[DFT (PBEsol)] Fe [Im-3m], -1.6% (001) biaxial strain: density of states within about 0.2 eV of the Fermi energy = 0.931 states/eV per atom, mean carrier speed at the Fermi energy = 4.386 10⁵ m/s, spin polarization around the Fermi energy = 38.77 %, maximum local spin moment = 2.052 Bohr magnetons; vs measured: unstrained Fe (bcc, Im-3m): ordered moment = 2.2 μB (for Fe, 0 K, neutron diffraction)
[DFT (PBEsol)] ordered Ba0.5Ca0.5CdO2 [P4/mmm], keeping the SrCaCd2O4 lattice: density of states within about 0.2 eV of the Fermi energy = 0.111 states/eV per atom
[DFT (r2SCAN)] HfTaWN3 [Imm2]: density of states within about 0.2 eV of the Fermi energy = 0.335 states/eV per atom
[DFT (r2SCAN)] Nb3Ta3PtAl [R3], +2.25% (0001) biaxial strain: density of states within about 0.2 eV of the Fermi energy = 1.198 states/eV per atom, strain energy = 15.36 meV/atom, half-trace of the in-plane stress tensor (compression negative) = 6.297 GPa
[DFT (PBE)] Zr4Al3 [P6/mmm], -2.4% (0001) biaxial strain: density of states within about 0.2 eV of the Fermi energy = 0.552 states/eV per atom, strain energy = 17.69 meV/atom, half-trace of the in-plane stress tensor (compression negative) = -5.848 GPa
[DFT (PBEsol)] WC [Cmcm], -3.6% axial strain in the [100] direction: density of states within about 0.2 eV of the Fermi energy = 0.407 states/eV per atom, mean carrier speed at the Fermi energy = 7.485 10⁵ m/s, strain energy = 24.14 meV/atom, uniaxial stress (tension positive) = -19.48 GPa
[optB88-vdW] ordered AlAs0.5P0.5 [Imm2]: density of states within about 0.2 eV of the Fermi energy = 0.354 states/eV per atom
[revPBE] Fe2Pt3Ni3 [Cmmm]: density of states within about 0.2 eV of the Fermi energy = 0.781 states/eV per atom, spin polarization around the Fermi energy = -54.56 %, maximum local spin moment = 3.168 Bohr magnetons
[rSCAN] SbGaAs2 [P3m1]: density of states within about 0.2 eV of the Fermi energy = 0.142 states/eV per atom
[DFT (PBEsol)] Cu2AuAg [Pmm2], +1% (001) biaxial strain (remark: doubtful): density of states within about 0.2 eV of the Fermi energy = 0.291 states/eV per atom
[DFT (LDA)] ordered ReSe1.5Te0.5 [P3m1]: density of states within about 0.2 eV of the Fermi energy = 0.799 states/eV per atom, maximum local spin moment = 0.000 Bohr magnetons
[DFT (PBEsol)] FeMn [Pm-3m]: density of states within about 0.2 eV of the Fermi energy = 1.111 states/eV per atom, mean carrier speed at the Fermi energy = 3.211 10⁵ m/s, spin polarization around the Fermi energy = 46.02 %, maximum local spin moment = 1.786 Bohr magnetons
[DFT (r2SCAN)] Ti2NbVN4 [C2/m], (100)-plane biaxial strain: +1.6%, cell clamped out of plane: density of states within about 0.2 eV of the Fermi energy = 0.453 states/eV per atom, strain energy = 9.649 meV/atom, half-trace of the in-plane stress tensor (compression negative) = 10.08 GPa
[optB88-vdW] NiAs-type NiBi [P63/mmc], +1% uniaxial strain along [0001]: density of states within about 0.2 eV of the Fermi energy = 0.665 states/eV per atom, mean carrier speed at the Fermi energy = 6.112 10⁵ m/s, strain energy = 0.394 meV/atom, uniaxial stress (tension positive) = 0.627 GPa
[TPSS] Mo [Im-3m]: density of states within about 0.2 eV of the Fermi energy = 0.608 states/eV per atom, mean carrier speed at the Fermi energy = 7.862 10⁵ m/s
[DFT (PBE)] B1 LaTe: density of states within about 0.2 eV of the Fermi energy = 0.722 states/eV per atom, mean carrier speed at the Fermi energy = 6.209 10⁵ m/s, polarization-averaged intraband plasma energy = 4.811 eV, directionally averaged resistivity–mean free path product = 14.09 10⁻¹⁶ Ω m²
[rSCAN] Ta2NbP3 [P-3m1]: density of states within about 0.2 eV of the Fermi energy = 0.583 states/eV per atom
[BLYP] TiCoTe4 [P2/m]: density of states within about 0.2 eV of the Fermi energy = 0.506 states/eV per atom
[rSCAN] Sr2N [R-3m]: density of states within about 0.2 eV of the Fermi energy = 0.304 states/eV per atom, mean carrier speed at the Fermi energy = 4.936 10⁵ m/s
[DFT (PBE)] WMo2C3 [P-6m2], at 9 GPa: density of states within about 0.2 eV of the Fermi energy = 0.191 states/eV per atom
[DFT (PBEsol)] AuCuIn2Sn4 [P-3m1], -2.4% (10-10) biaxial strain: density of states within about 0.2 eV of the Fermi energy = 0.361 states/eV per atom, strain energy = 5.788 meV/atom, half-trace of the in-plane stress tensor (compression negative) = -1.564 GPa
[DFT (PBE)] ZrNiSi2 [P4/mmm]: density of states within about 0.2 eV of the Fermi energy = 0.478 states/eV per atom
[DFT (LDA)] GeBiSbTe4 [R3m], +2% (0001) biaxial strain (remark: doubtful): density of states within about 0.2 eV of the Fermi energy = 0.261 states/eV per atom
[RPBE] ZrTiGe2 [Amm2], +1% biaxial strain in the (001) plane: density of states within about 0.2 eV of the Fermi energy = 0.431 states/eV per atom
[DFT (PBE)] PdNiGeSi [Pmc2_1]: density of states within about 0.2 eV of the Fermi energy = 0.247 states/eV per atom
[DFT (PBEsol)] CoCuAl [Pmmm]: density of states within about 0.2 eV of the Fermi energy = 0.929 states/eV per atom, spin polarization around the Fermi energy = -61.86 %, maximum local spin moment = 1.697 Bohr magnetons
[DFT (r2SCAN)] HfSi2 [Fddd]: density of states within about 0.2 eV of the Fermi energy = 0.282 states/eV per atom
[DFT (PBEsol)] ordered Hf0.5Zr0.5Ni3 [P-6m2], +2% axial strain in the [11-20] direction: density of states within about 0.2 eV of the Fermi energy = 0.272 states/eV per atom
[rSCAN] hcp Ru [P63/mmc], +0.75% biaxial strain in the (0001) plane: density of states within about 0.2 eV of the Fermi energy = 0.763 states/eV per atom, mean carrier speed at the Fermi energy = 7.025 10⁵ m/s
[DFT (PBE)] InAl2 [I4/mmm], external pressure of 4 GPa: density of states within about 0.2 eV of the Fermi energy = 0.423 states/eV per atom
[SCAN] ordered Zr0.5Ti0.5N [P-3m1]: density of states within about 0.2 eV of the Fermi energy = 0.382 states/eV per atom
[DFT (PBEsol)] YNiC2 [Amm2], (001)-plane biaxial strain: -3%, cell clamped out of plane: density of states within about 0.2 eV of the Fermi energy = 0.339 states/eV per atom, mean carrier speed at the Fermi energy = 3.405 10⁵ m/s, strain energy = 28.00 meV/atom, half-trace of the in-plane stress tensor (compression negative) = -13.40 GPa